- NaH (Fm-3m): BEEF-vdW computed E_g (direct) 4.87 eV